| formula | space group | functional | remark | result |
|---|---|---|---|---|
| Cu$_{4}$Te$_{5}$O$_{12}$Cl$_{4}$ | P4/n, No. 85 | r2SCAN | - | electron density of states mass 14 m_e; effective density of conduction states at 300 K 1.3e+21 per cm³; distance to the next conduction band of its spin 0.00 eV; hole mass 11 m_e; hole density of states mass 8.3 m_e; effective density of valence states at 300 K 6e+20 per cm³ |
| Co$_{3}$SnN | Fd$\bar{3}$m, No. 227 | r2SCAN | - | wavelength (dip in reflectance) 390 nm; reflectance (dip in reflectance) 47 % |
| Tb5Ge3C | P63/mcm | r2SCAN | - | reflectance (450 nm) 41 %; reflectance (550 nm) 46 %; reflectance (633 nm) 41 %; reflectance (650 nm) 41 % |
| Tl$_{3}$PmDy$_{2}$Se$_{6}$ | C2/m, No. 12 | r2SCAN+rVV10 | - | volume 28.9 Å³/atom |
| Sr$_{2}$Rh$_{2}$Cu | Immm, No. 71 | r2SCAN | metallic, and in good metals electrons carry most of the heat | bulk over shear modulus 2.37; longitudinal sound speed 4.06 km/s; transverse sound speed 2.11 km/s; mean sound speed 2.36 km/s; Debye temperature 250 K; minimum lattice thermal conductivity 0.58 W/(m K) |
| In$_{7}$Te$_{10}$ | R32, No. 155 | r2SCAN+rVV10 | - | bulk over shear modulus 1.66; longitudinal sound speed 2.55 km/s; transverse sound speed 1.47 km/s; mean sound speed 1.63 km/s; Debye temperature 147 K; minimum lattice thermal conductivity 0.28 W/(m K) |
| ordered Cs$_{0.5}$K$_{0.5}$GaCl$_{4}$ | R$\bar{3}$, No. 148 | r2SCAN+rVV10 shifted to the HSE06 gap | - | refractive index at 589 nm (across c) 1.67; refractive index at 589 nm (along c) 1.66 |
| Bi$_{3}$TeBr$_{7}$ | P3m1, No. 156 | r2SCAN+rVV10 | - | hole mass (in the ab plane) 2.5 m_e; hole mass (along c) 4.2 m_e |
| La$_{5}$In$_{2}$Se$_{2}$ | Cmce, No. 64 | r2SCAN+rVV10 | - | formation energy -1.24 eV/atom |
| CsRb$_{2}$InI$_{4}$ | P2/m, No. 10 | r2SCAN+rVV10 | - | volume 48.8 Å³/atom |
| AgCrSe$_{2}$ | R$\bar{3}$m, No. 166 | r2SCAN | - | energy above hull 33 meV/atom; cohesive energy 3.40 eV/atom; density 6.63 g/cm³ |
| Ti$_{2}$TaPd | P4/mmm, No. 123 | r2SCAN | - | states at the Fermi level 0.81 per eV per atom |
| SiP$_{2}$O$_{7}$ | P6$_{3}$/m, No. 176 | r2SCAN | - | hole mass (in the ab plane) 5.0 m_e; hole mass (along c) 1.5 m_e |
| Ru$_{2}$AlGe | Pmma, No. 51 | r2SCAN | - | mean Bader charge (Ru) -1.21 e; mean Bader charge (Al) 2.07 e; mean Bader charge (Ge) 0.36 e |
| Mg$_{4}$SnN$_{4}$ | P$\bar{1}$, No. 2 | r2SCAN | - | mean electron effective mass 0.20 m_e |
| RbBrCl$_{3}$ | P1, No. 1 | r2SCAN+rVV10 | - | mean electron effective mass 0.78 m_e |